| crystal | symmetry | system | functional | theoretical VBM–CBM gap [eV] |
|---|---|---|---|---|
| tetragonal ordered Mg0.8Zn0.2O | I4/m, No. 87 | +1.5% (100) biaxial strain | DD-PBE0 | 6.09 |
| Cr2Ni | Fmmm | - | hybrid DFT (HSE06) | 0.00 |